Formula  Space group  Functional  Bulk modulus K [GPa]
V₂WNb₂C₅  #166  PET-OMAD-S (machine-learned potential)  299